Simulation summary

MACE-MPA-0 (machine-learned potential) predicts that Mg6Cd2Zn4Te3S9 in Pm has a volume of 25.2 Å3/atom.

DFT (r2SCAN) predicts that a thin (100)-oriented layer of Ti2C (around 10 angstroms thick, outermost titanium swapped out for chromium) has a mean density of states in a window of roughly ±0.2 eV centred on E_F of 0.599 states/eV per atom, a spin polarisation near the Fermi level of 27.03 % and a largest single-site spin moment (m_max) of 3.037 μ_B.

DFT (r2SCAN) gives MgCd2ZnTe3S in Cm a computed band-gap energy of 1.44 eV.

hybrid DFT (HSE06) gives Ga3AlBAs5 in Imm2 a computed band-gap energy of 1.30 eV.

r2SCAN+D3(BJ) gives ordered InP0.5Sb0.5 in P-3m1 a formation energy from the elements of -0.08 eV/atom.

DFT (PBEsol) predicts that Ti6GaC in R-3 (remark: without LO-TO splitting) has a top zone-centre optical mode of 660 cm⁻¹.

hybrid DFT (HSE06) gives the (001) surface of SrGeSe3 in C2/m (4.7 Å thick film) (remark: doubtful: it includes the strain energy of another functional's geometry) a specific surface energy of 0.10 J m-2.

PET-OMAD-S (machine-learned potential) predicts that Pd3Cu2Au3 in Amm2 has a bulk modulus K of 173 GPa.

EAM (force field) gives Ti2AgAu3 in Imma a volume of 17.7 Å3/atom.

HISS gives the (001) surface of Zn2SiF8 in C2/m (8.5 Å thick film) an ionisation energy of 10.97 eV.

optPBE-vdW gives a neutral O interstitial in MnPd14Ag in P4/mmm (32-atom cell) a mean density of states in a window of roughly ±0.4 eV centred on E_F of 1.246 states/eV per atom, a spin polarisation near the Fermi level of 3.30 %, a net spin magnetization integrated over the cell of 10.51 μ_B and a largest single-site spin moment (m_max) of 3.876 μ_B.

LDA (VWN) predicts that WAl2 in Fmmm has a computed band-gap energy of 0.00 eV.

DFT (PBEsol) gives a neutral vacant indium site in ordered Hf2In0.5Ga0.5 in P4/mcc (cell size N_atoms = 24) a mean density of states in a window of roughly ±0.4 eV centred on E_F of 0.998 states/eV per atom.

optB88-vdW predicts that a zinc atom occupying a silver lattice site in Ag2SeO4 in Fddd (substitution level 1/8) (remark: doubtful: it includes the strain energy of another functional's geometry) has a substitution energy of -1.21 eV.

HSEsol predicts that TiCoPt2Al2 in Pm has a mean density of states in a window of roughly ±0.4 eV centred on E_F of 0.482 states/eV per atom.

DFT (r2SCAN) predicts that ordered Ag2Al0.75Ga0.25 in Cm has a volume of 16.6 Å3/atom.

MACE-MPA-0 (machine-learned potential) predicts that Ca2MgTl4Al2 in C2/m has a formation energy from the elements of -0.14 eV/atom.

PET-OMAD-S (machine-learned potential) gives BaRh4Sn6 in I-42m a bulk modulus K of 107 GPa.

PET-OMAD-S+D3(BJ) (machine-learned potential) predicts that neutral antisite copper on the gallium sublattice in CuGa4AlTe8 in P-42m (28-site supercell, all Δμ = 0 relative to the elemental phases) has a defect formation energy of 1.02 eV.

hybrid DFT (HSE06) gives the (001) surface of Ca3Au9Sn2 in C2/m (13.4 Å thick film) a work function of 3.64 eV.

PBEsol+DMFT gives Na4NiTeO6 in P-1 a highest long-lived on-site d-electron moment in the paramagnetic (PM) phase of 1.886 μ_B and a maximum short-time (τ = 0) d-shell moment of 1.918 μ_B.

DFT (LDA) gives a neutral vacant aluminum site (next to 1 As and 3 P) in Al8P6AsSb in Amm2 (32-site supercell, all Δμ = 0 relative to the elemental phases) (remark: doubtful: it includes the strain energy of another functional's geometry) a defect formation energy of 4.55 eV.

DFT (r2SCAN) gives a neutral P interstitial in HfPTe in C2/m (30-atom cell) a maximum displacement of a host atom from its unrelaxed position of 0.156 Å.

DFT (r2SCAN) gives NbMoNi2Al4 in P-4m2 a lattice parameter a of 3.689 Å and a lattice constant c of 8.307 Å.

DFT (PBEsol) gives ordered Zr0.5Ti0.5As in P6_3mc a bulk modulus K of 129 GPa.

r2SCAN-L predicts that Ti2TaNb3 in P-1 has a mean density of states in a window of roughly ±0.4 eV centred on E_F of 1.479 states/eV per atom.

DFT (r2SCAN) predicts that the (001) surface of VIr2 in I4_1/amd (11.5 Å thick film) has a magnetic moment of 0.18 μB per atom.

SevenNet-0 (machine-learned potential) gives the (101) surface of La6Sn3O2 in I4/mmm (14.3 Å film) a specific surface energy of 0.62 J m-2.

DFT (r2SCAN) predicts that the (100) surface of AgAl in P4/nmm (8.6 Å thick film) has a mean density of states in a window of roughly ±0.2 eV centred on E_F of 0.364 states/eV per atom.

DFT (PBEsol) gives YIrZn in Cmcm a formation energy from the elements of -0.64 eV/atom.

DFT (r2SCAN) predicts that a bismuth atom occupying a tin lattice site in antiperovskite Ca3SnO (substitution level 1/8) (remark: doubtful) has a net spin magnetization integrated over the cell of 0.498 μ_B and a largest single-site spin moment (m_max) of 0.009 μ_B.

SOGGA predicts that Ti substituting for Y (5-fold site) in La2Y2Sc2O9 in Cm (1 in 4) has a net spin magnetization integrated over the cell of 1 μ_B and a largest single-site spin moment (m_max) of 0.119 μ_B.